Computed values

1. gas-phase oxidative addition Mo(EtCp)2 + CH3CH2I → Mo(C2H5)(EtCp)2I: ωB97X-D3(BJ) q(Mo) (Hirshfeld, product) 0.45 e
2. gas-phase reaction Mo(cyclo[CH2CHCHCHCHCHCH])(CO)2 + Si(OH)3(Si(OH)3) → Mo(cyclo[CH2CHCHCHCHCHCH])(Si(OH)3)2(CO)2, second reactant: a molecular model of an oxygen vacancy, which is an Si-Si bond; surface modeled: silica: ωB97X-D3(BJ) q(Mo) (Hirshfeld, product) 0.23 e